CdAs<sub>2</sub> (cadmium diarsenide) in I4<sub>1</sub>22, Hf replacing Cd (HfCd), 1 in 8 by r2SCAN (remark: doubtful) => net spin magnetic moment per cell 0.148 μ_B, highest spin moment of any atom 0.064 μ_B
chalcopyrite CuGaS2 in I-42d, Ge substituting for S, 1 in 16 by DD-RSH-CAM (remark: doubtful) => net spin magnetic moment per cell 0.500 μ_B, highest spin moment of any atom 0.115 μ_B
GaAl<sub>2</sub>N<sub>3</sub> in P31m, C replacing N (CN) (next to 2 Al and 2 Ga), 1 in 18 by PBEsol => net spin magnetic moment per cell 0.999 μ_B, highest spin moment of any atom 0.256 μ_B
ordered Mg<sub>0.5</sub>Cd<sub>0.5</sub>Se<sub>0.75</sub>Te<sub>0.25</sub> in R3m, neutral missing Cd atom (VCd) (next to 4 Se), 32-atom cell by r2SCAN+D3(BJ)-ATM (remark: doubtful) => net spin magnetic moment per cell 0.314 μ_B, highest spin moment of any atom 0.199 μ_B
RbCuO in I4/mmm, Ba substituting for Rb, 1 in 12 by HSE06 (remark: doubtful) => net spin magnetic moment per cell 0.250 μ_B, highest spin moment of any atom 0.006 μ_B
ordered W<sub>0.2</sub>Mo<sub>0.8</sub>S<sub>1.6</sub>Se<sub>0.4</sub> in Cm, Sc replacing Mo (ScMo) (site 3 of 4), 1 in 12 by r2SCAN+D3(BJ) (remark: doubtful) => net spin magnetic moment per cell 0.200 μ_B, highest spin moment of any atom 0.046 μ_B
orthorhombic ZnSiN2 in Pna21, Ag substituting for Zn, 1 in 8 by PBEsol (remark: doubtful: the moment doesn't fit the electron count, so bands are partly filled on this k-mesh) => net spin magnetic moment per cell 0.841 μ_B, highest spin moment of any atom 0.207 μ_B
chalcopyrite silver aluminium telluride, Hg replacing Ag (HgAg), 1 in 8 by LDA (remark: doubtful) => net spin magnetic moment per cell 0.476 μ_B, highest spin moment of any atom 0.093 μ_B
ordered CuAlS<sub>0.5</sub>Se<sub>1.5</sub> in C2, Co replacing Cu (CoCu), 25% Co by r2SCAN+rVV10 => net spin magnetic moment per cell 2 μ_B, highest spin moment of any atom 1.827 μ_B
Zr<sub>6</sub>S<sub>3</sub>Se<sub>8</sub>Cl, sheet, middle pair by r2SCAN (remark: doubtful) => net spin magnetic moment per cell 0.492 μ_B, highest spin moment of any atom 0.050 μ_B, E(pair) − E(isolated defects) 0.187 eV
LaMnF<sub>5</sub> in C2/c, Fe replacing Mn (FeMn), 1 in 4 by r2SCAN (remark: not the ground state) => net spin magnetic moment per cell 19 μ_B, highest spin moment of any atom 4.380 μ_B
ScIn<sub>2</sub>N<sub>3</sub> in Immm, neutral missing In atom (VIn), 30-atom cell by MS-B86bl => net spin magnetic moment per cell 3 μ_B, highest spin moment of any atom 0.318 μ_B
stannite Cu<sub>2</sub>HgSiTe<sub>4</sub>, Ta replacing Hg (TaHg), 1 in 5 by r2SCAN (remark: doubtful: a missing or small moment may come from starting with too little spin, or none) => net spin magnetic moment per cell 0.500 μ_B, highest spin moment of any atom 0.403 μ_B
TiGeO<sub>4</sub> in Pmmm, N replacing O (NO) (next to 3 Ge), 12.5% N by r2SCAN+SOC => net spin magnetic moment per cell 1 μ_B, highest spin moment of any atom 0.627 μ_B, largest orbital moment magnitude on any atom 0.000 μ_B
FePtSb<sub>6</sub> in C2/m, Ir replacing Pt (IrPt), 1 in 4 by PBEsol (remark: doubtful: the moment doesn't fit the electron count, so bands are partly filled on this k-mesh) => net spin magnetic moment per cell 0.750 μ_B, highest spin moment of any atom 0.243 μ_B
Ba<sub>3</sub>HfSn<sub>2</sub>O<sub>9</sub> in P-3m1, Na replacing Ba (NaBa) (site 2 of 2), 1 in 9 by MS1 (remark: doubtful) => net spin magnetic moment per cell 1 μ_B
Ba4N2FBr in R-3m, Ge substituting for N, 1 in 8 by r2SCAN => net spin magnetic moment per cell 1 μ_B, highest spin moment of any atom 0.498 μ_B
ordered In<sub>0.5</sub>Ga<sub>0.5</sub>As<sub>0.25</sub>Sb<sub>0.75</sub> in P3m1, Te replacing As (TeAs), 1 in 4 by HSEsol (remark: doubtful) => net spin magnetic moment per cell 0.000 μ_B, highest spin moment of any atom 0.000 μ_B
Al<sub>2</sub>SiO<sub>5</sub> in Pnnm, Pb replacing Al (PbAl) (5-fold site), 1 in 8 by mBEEF => net spin magnetic moment per cell 0.998 μ_B, highest spin moment of any atom 0.334 μ_B
LaAg<sub>3</sub>Sb<sub>2</sub> in P-3m1, neutral antisite La on the Ag sublattice (LaAg) (6-fold site), 36-atom cell by LDA (remark: doubtful) => net spin magnetic moment per cell 0.000 μ_B, highest spin moment of any atom 0.000 μ_B
In<sub>2</sub>S<sub>3</sub> (indium(III) sulfide), Br replacing S (BrS) (site 3 of 3) in a sheet, 1 in 12 by HSE12 (remark: doubtful) => net spin magnetic moment per cell 0.000 μ_B, highest spin moment of any atom 0.000 μ_B
CsGaBr4 in Pnma, neutral Cs vacancy, 24-atom cell by optB88-vdW (remark: doubtful) => net spin magnetic moment per cell 0.427 μ_B, highest spin moment of any atom 0.107 μ_B
LiH3O2 in C2/m, neutral H vacancy (site 1 of 2), 48-atom cell by LDA => net spin magnetic moment per cell 1 μ_B, highest spin moment of any atom 0.224 μ_B
Y₃ScO₆ in R3̄, Mn at the Y position, 16.7% Mn-doped by r2SCAN => net spin magnetic moment per cell 4 μ_B, highest spin moment of any atom 3.473 μ_B
RbInMo<sub>2</sub>O<sub>8</sub> (rubidium indium molybdate) in P-3m1, neutral missing Mo atom (VMo), 36-atom cell by r2SCAN+rVV10 => net spin magnetic moment per cell 6 μ_B, highest spin moment of any atom 1.765 μ_B
GaS (gallium(II) sulfide) in R-3m, Zr replacing Ga (ZrGa), 1 in 14 by r2SCAN+D3(BJ)-ATM => net spin magnetic moment per cell 1 μ_B, highest spin moment of any atom 0.456 μ_B
CuInHfSe<sub>4</sub> in Imma, Mn replacing Cu (MnCu), 1 in 4 by PBEsol (remark: doubtful: the moment doesn't fit the electron count, so bands are partly filled on this k-mesh) => net spin magnetic moment per cell 4.905 μ_B, highest spin moment of any atom 3.974 μ_B
GaF3 in R-3c, neutral F vacancy, 32-atom cell by r2SCAN => net spin magnetic moment per cell 1 μ_B, highest spin moment of any atom 0.056 μ_B
BeO (beryllia) in P4<sub>2</sub>/mnm, Pt replacing Be (PtBe), 1 in 32 by PBEsol => net spin magnetic moment per cell 2 μ_B, highest spin moment of any atom 0.994 μ_B
Rh2O3(II)-type iron(III) oxide, Sn replacing Fe (SnFe), 1 in 16 by r2SCAN+rVV10 (remark: doubtful: the moment doesn't fit the electron count, so bands are partly filled on this k-mesh) => net spin magnetic moment per cell 73.51 μ_B, highest spin moment of any atom 4.040 μ_B
zinc-blende aluminum nitride, Zn replacing Al (ZnAl), 1 in 27 by r2SCAN => net spin magnetic moment per cell 1 μ_B, highest spin moment of any atom 0.131 μ_B
fergusonite lanthanum niobate, Se replacing Nb (SeNb), 1 in 4 by r2SCAN => net spin magnetic moment per cell 1 μ_B, highest spin moment of any atom 0.276 μ_B